Simulation summary

| crystal | space group | system | functional | remark | result |
|---|---|---|---|---|---|
| Cu$_2$PtSc$_2$ | No. 139 | - | HSE06 | - | formation enthalpy -0.73 eV atom⁻¹ |
| SiPd$_2$ | No. 139 | under +2.25% shear between [100] and [001] | r2SCAN | doubtful | maximum distance from Pd to its first-shell neighbors 2.967 Å |
| Al$_6$CrTi | No. 123 | - | PBEsol+DMFT | - | long-time d-shell moment in the paramagnet (maximum over sites) 1.596 μB; maximum short-time (τ = 0) d-shell moment 2.452 μB; ratio of the quasiparticle effective mass to the band mass 3.520 |
| Ca2In3GaB4O14 | R3 | - | PBEsol | - | formation enthalpy -2.26 eV atom⁻¹ |
| NbAlO$_4$ | No. 63 | with the lattice vectors of AlVO$_4$ | r2SCAN | doubtful: two programs disagree under PBEsol | computed smallest direct gap 3.999 eV |
| Rb2CaMgBi2 | P-4m2 | - | r2SCAN | - | electron effective mass 0.12 mₑ |
| BaPdSe3 | P63/mmc | - | r2SCAN | - | atomic volume 26.2 Å³ per atom |
| Al$_3$Sc$_2$SiGe | No. 2 | (001) plane strained biaxially by +4.5%, remaining dimensions unchanged | r2SCAN | - | computed bandgap 0.00 eV |
| Ni$_3$Au$_4$Mo | No. 139 | at a pressure of 6 GPa | PBEsol | - | atomic volume 13.9 Å³ per atom |
| ZnRu$_3$Hf$_4$ | No. 123 | at a pressure of 4 GPa | PBEsol | - | density of states within about 0.2 eV of the Fermi energy 0.268 states/eV per atom |
| CoIrZr | No. 74 | - | r2SCAN | - | computed bandgap 0.00 eV |
| Sc3Hf3MnTeSe | P-6 | spins ferromagnetic | PBEsol | - | density of states within about 0.4 eV of the Fermi energy 0.969 states/eV per atom; spin polarisation in the vicinity of the Fermi level -0.37 %; maximum local spin moment 0.686 μB |
| Nb$_2$O$_5$ | No. 62 | - | r2SCAN | - | median of the optical transition energies 7.255 eV |
| AuBe5-type Ni$_5$U | - | biaxial ε$_∥$ = +4.5%, (111) plane | PET-OMat-S (machine-learned potential) | without LO-TO splitting | highest-frequency Γ mode without LO–TO splitting 373 cm-1 |
| Pb2ZrTiO6 | Pmm2 | -1.5% biaxial strain in the (001) plane | MACE-MPA-0 (machine-learned potential) | doubtful: it relaxed to a cell whose proportions differ from the given one's by over 8% | energy relative to the unstrained structure 1.146 meV atom⁻¹; mean biaxial stress (tension positive) -1.009 GPa |
| Mg$_2$In$_2$O$_5$ | No. 164 | - | TM | - | computed smallest direct gap 2.095 eV |